| crystal | space group | system | theory | remark | result |
|---|---|---|---|---|---|
| LaCr2Si2C | P4/mmm | (100) surface, ending in half a plane of CrSi2 over LaCrC | r2SCAN meta-GGA | - | outer atoms move out from slab middle (Cr) -0.23 Å; outer atoms move out from slab middle (Si) 0.22 Å |
| La₁₄MgIn | P4/mmm | (101) facet, La₇In-terminated, with La₇Mg beneath | r2SCAN meta-GGA | - | work function 3.15 eV |
| YBiO3 | Pnma | (010) surface, ending in half a plane of BiO over O | r2SCAN meta-GGA | - | empty surface states below conduction bottom 0.12 eV; tensile surface stress averaged over directions 1.4 N/m |
| Cu₀.₂₅Ag₀.₇₅CrSe₂ | R3m | random mixed crystal | HSE06 hybrid DFT | - | calculated band gap 1.05 eV |
| HfNBr | Pmmn | (001) surface, ending in Br over Hf, from the bulk band edges | HSE06 hybrid DFT | - | ionization potential 6.82 eV |
| rock-salt aluminum nitride | - | (100) facet, AlN-terminated, with AlN beneath | r2SCAN meta-GGA | - | outer atoms move out from slab middle (Al) -0.03 Å; outer atoms move out from slab middle (N) 0.04 Å |
| hexagonal molybdenum phosphide | - | dilute-limit As incorporation | r2SCAN meta-GGA | it replaces P | heat of solution at saturation 0.20 eV; change of volume 3.5 Å³ per solute atom |
| Tm4Ni2InGe4 | C2/m | (201) surface, ending in Tm over Ge | r2SCAN meta-GGA | - | tensile surface stress averaged over directions 1.3 N/m |
| SrLaAsSe | R3m | As on Se's site, in the growth that favours it most | r2SCAN+rVV10 with HSE06 band edges | - | formation energy with Fermi level at valence band top (charge 0) 0.60 eV; formation energy with Fermi level at valence band top (charge -1) 0.63 eV |
| CsCl-type MnNi | - | (111) facet, terminated by half a plane of Ni, with Mn beneath | r2SCAN meta-GGA | - | outer atoms move out from slab middle (Ni) -0.30 Å |
| Mg4Nb2O9 | P-3c1 | (10-10) surface, ending in Mg2O2 over O, from the bulk band edges | r2SCAN meta-GGA | - | electron affinity 2.09 eV |
| B₆C | R3̄m | (101̄1) facet, terminated by 4 B, with 2 B beneath | r2SCAN meta-GGA | - | work function 5.93 eV |
| sodium bifluoride | Pnnm | (101) facet, F-terminated, with NaH beneath, from the bulk band edges | r2SCAN meta-GGA | - | electron affinity 0.78 eV |
| In₃GaN₄ | Cm | substitutional C on the N site (C_N), Wyckoff position 2a (0.43, 0, 0.1) | HSE06 hybrid DFT | further charges may be stable | transition level above valence band (+3/+2) 0.96 eV; transition level below conduction band (+3/+2) 0.06 eV; transition level above valence band (+2/+1) 0.99 eV; transition level below conduction band (+2/+1) 0.03 eV; transition level above valence band (+1/0) 1.02 eV; transition level below conduction band (+1/0) 0.00 eV |
| gamma-Ca2SiO4 | Pnma | La on Ca's site, site 4c at 0.22 0.25 0.49, in the growth that favours it most | r2SCAN with HSE06 band edges | further charges may be stable | formation energy with Fermi level in mid gap -0.99 eV |
| Sc₂Zn₅In | Amm2 | (011) facet, Zn-terminated, with In beneath | r2SCAN meta-GGA | - | work function 4.14 eV |
| α-quartz silica | - | Mg–H defect pair (Mg_Si–Hᵢ) | r2SCAN meta-GGA | Mg_Si–H_i(-3) is lower with its parts further apart; the host may rearrange around Mg_Si–H_i(-3); Mg_Si–H_i(-3) may not be converged | transition level above valence band (-1/-3) 6.63 eV |
| MnTiSb₂O₈ | Cmmm | (100) facet, terminated by 2 O, with MnTiSb₂O₄ beneath, from the bulk band edges | HSE06 hybrid DFT | - | electron affinity 5.29 eV |
| γ-Y2Si2O7 | P21/c | As on Si's site | r2SCAN with HSE06 band edges | - | zero phonon line (hole capture at charge -1) 3.44 eV; relaxation energy (hole capture at charge -1) 1.57 eV; mean phonon energy (hole capture at charge -1) 61 meV; lower bound on the Huang Rhys factor (hole capture at charge -1) 25.8; classical barrier to nonradiative capture (hole capture at charge -1) 0.56 eV; emission peak if radiative (hole capture at charge -1) 1.87 eV |
| NiNb₃S₆ | P6₃22 | (101̄0) facet, terminated by half a plane of Nb₂S₄, with NiNb₂S₄ beneath | r2SCAN meta-GGA | - | surface energy 1.38 J/m² |
| wurtzite GaN | P63mc | B on Ga's site next to Li on Ga's site | HSE06 hybrid DFT | - | net spin moment (charge 0) 0 μB; net spin moment (charge -1) 1 μB; net spin moment (charge -2) 0 μB |
| DyAl3Cl12 | P3112 | (10-12) surface, ending in Cl over Cl and 2 Cl, from the bulk band edges | r2SCAN+rVV10 | 4f levels left out | ionization potential 8.24 eV |
| carbon | Fd3̄m | P–S defect pair (P_C–S_C) | HSE06 hybrid DFT | P_C–S_C(+3) may not be converged | binding energy (positive if they attract) (P_C(+1) + S_C(+2) → P_C–S_C(+3)) -3.30 eV |
| Zn₂GaPN₄ | I4̄ | antisite N on the Ga sublattice (N_Ga) | r2SCAN with HSE06 band edges | - | transition level above valence band (-1/-2) 3.57 eV; transition level below conduction band (-1/-2) 0.31 eV |